RhVNb6 (Pm-3); r2SCAN; magnetisation 0.15 T; spin polarisation at Fermi level -12 %